Calculated properties

Formula	Symmetry	Functional	Result	measured
ordered Cd0.2Zn0.8Se0.4Te0.6	Cm	Stillinger-Weber (force field)	Voigt–Reuss–Hill shear modulus 26.27 GPa; isotropic Young's modulus in the Voigt–Reuss–Hill (VRH) scheme 68.81 GPa; Poisson's ratio from the Hill-averaged bulk and shear moduli 0.310; longitudinal wave speed c_L in a polycrystal 4.121 km/s; polycrystalline transverse sound velocity 2.163 km/s; elastic-constant Debye temperature T_D 239.9 K	-
rhombohedral tungsten disulphide	-	MACE-MPA-0+D3(BJ) (machine-learned potential)	Voigt–Reuss–Hill shear modulus 37.11 GPa; isotropic Young's modulus in the Voigt–Reuss–Hill (VRH) scheme 92.24 GPa; elastic stiffness coefficient c11 269.3 GPa; elastic stiffness coefficient c12 56.06 GPa; elastic stiffness coefficient c13 10.04 GPa; elastic stiffness coefficient c33 43.99 GPa	WS2 (P63/mmc): Young's modulus 302.4 GPa (monolayer)